At the PBEsol level, trigonal Cr2MnSb3 (P-3m1) (remark: doubtful) shows a DOS within ~0.4 eV of EF of 0.617 states/eV per atom and a maximum local spin moment of 2.831 μB.
According to PBE, Mo2ZrN3 (P63/mmc) has a DOS within ~0.4 eV of EF of 0.482 states/eV per atom and a ΔE vs. P-3m1 order of -13.20 meV atom⁻¹.